Crystal & Symmetry & Functional & Remark & E_mix (ref. PdSiS4 and PdGeS4, both C2/m) [meV per atom] \\
\hline
triclinic Pd2SiGeS8 & P-1 & r2SCAN+rVV10 & doubtful: it includes the strain energy of another functional's geometry & 1.663 \\